DFT results

When fcc erbium dihydride is calculated with r²SCAN, the average surface energy γ_avg of the Wulff particle is 0.90 J/m², the area fraction of the dominant facet family in the Wulff shape is 100 %, the flatness of the crystal's equilibrium form is 1, the particle elongation (Gibbs–Wulff construction) is 1, the equilibrium morphology sphericity is 0.85 and the energy of formation for a particle 5 nanometres in size is -0.719 eV/atom.
When the TmRuSi (001) surface [P4/nmm] is calculated with PBE, the E_ads(H) from DFT-PBE is -0.23 eV.
When GaP with 1×10¹⁶ cm⁻³ Zn at +0.6% strain is calculated with VASP (r2SCAN), the impurity ionization energy is 52.6 meV, the r_rms is 2.16 nm and the freezeout temperature is 125 K.
When ZrIrSn [F-43m] is calculated with r²SCAN, the net magnetization is 0.00 μB/atom.
When the LaAu (110) surface [Pnma] is calculated with PBE, the electron work function is 2.95 eV.
We ran r²SCAN on LiYPtPb [F-43m] and found that its calculated smallest direct band-gap energy Eg,dir is 0.42 eV.
We ran PBE on the (110) surface of antiperovskite Ca3SnO [Pm-3m] (another cut) and found that its surface energy per unit area is 1.22 J/m².
When the L12 NbRu3 (111) surface is calculated with PBE, the surface energy per unit area is 2.24 J/m².
When the CsAs4O6I (0001) surface [P6/mmm] is calculated with HSE06, with the vacuum from r2SCAN+rVV10, the HSE06-calculated ionization energy (IE) is 6.49 eV and the HSE06 electron affinity of the most stable surface is 2.91 eV.
When KVO2(OH)2 [P212121] (compare: mixture) is calculated with PBEsol, the PBEsol equilibrium volume is 13.23 A^3/atom and the PBEsol formation enthalpy ΔHf at 0 K is -1.887 eV/atom.
When Zr3Si5 on Si, Sc first, 1/3 Ga in plane 1, doped to 3 × 10²⁰ cm⁻³ is calculated with PBEsol, the interfacial work of separation is 2.79 J/m² and the depth of the Fermi level EF inside the slab's energy bands is 0.00 eV.
When BaSrPt2 [Pmmn] is calculated with r2SCAN+rVV10, the net magnetization is 0.00 μB/atom.